With r²SCAN, we obtain for oxygen interstitial (O_i) in low-density amorphous InGaZnO₄, density 4.75 g/cc (q = -1, d(O–Ga) = 1.98, 2.00 Å, d(O–Zn) = 2.06 Å) (remark: a learned potential made the glass; a lower form of another sort isn't counted) a Bader charge of that O of -1.06 e.